DFT results

Compound  Symmetry  Method  Remark  Maximum zone-center phonon frequency (no LO-TO splitting) [1/cm]
ordered Ba0.5Sr0.5Cl2  P4/mmm  PET-MAD-S 1.6 (machine-learned potential)  without LO-TO splitting  206
LiLuRhSb  F-43m  PBEsol  without LO-TO splitting  353